First-principles data

KIn2F8 (space group C2/m, No. 12)
functional: r2SCAN meta-GGA
formation energy from the elements: -2.62 eV/atom

Mg3PdAu4 (space group P4/mmm, No. 123)
functional: r2SCAN meta-GGA
plasma frequency ωp: 7.00 eV
r.m.s. Fermi speed: 10.3 ×10⁵ m/s
product of resistivity and mean free path: 10.8 ×10⁻¹⁶ Ω m²
lowest Drude plasma frequency: 6.33 eV
maximum plasma frequency: 7.31 eV
resistivity × MFP along the best axis: 10.1 ×10⁻¹⁶ Ω m²

Na3BiSc2Se6 (space group C2/m)
functional: r2SCAN shifted to the HSE06 gap
long-wavelength refractive index: 2.62
clamped-ion dielectric permittivity ε(∞): 6.85
n at 589 nm: 2.85
long-wavelength refractive-index anisotropy: 0.231
optical birefringence at 589 nm: 0.328
Abbe number Vd: 8.4

LaSb5O12 (space group R-3m, No. 166)
functional: HSE06 hybrid DFT
calculated energy gap: 4.70 eV

BaZnGe (space group P6_3/mmc, No. 194)
functional: r2SCAN meta-GGA
average partial charge on barium by Bader partitioning: 1.26 e
average partial charge on zinc by Bader partitioning: -0.11 e
average partial charge on germanium by Bader partitioning: -1.16 e

Ti4NbNi4P4 (space group I4/m, No. 87)
functional: r2SCAN meta-GGA
remark: metallic, and in good metals electrons carry most of the heat
K/G: 1.83
longitudinal speed of sound: 7.38 km/s
transverse elastic wave velocity vt: 4.15 km/s
Debye-averaged speed of sound: 4.62 km/s
Debye temperature (ΘD): 586 K
κph,min: 1.6 W m-1 K-1

Sr3Pt2Bi3 (space group Cmcm, No. 63)
functional: r2SCAN+rVV10
average partial charge on strontium by Bader partitioning: 1.37 e
average partial charge on platinum by Bader partitioning: -1.28 e
average partial charge on bismuth by Bader partitioning: -0.51 e

Co2AlSi2 (space group P-3m1, No. 164)
functional: r2SCAN meta-GGA
average partial charge on cobalt by Bader partitioning: -1.35 e
average partial charge on aluminum by Bader partitioning: 2.16 e
average partial charge on silicon by Bader partitioning: 0.27 e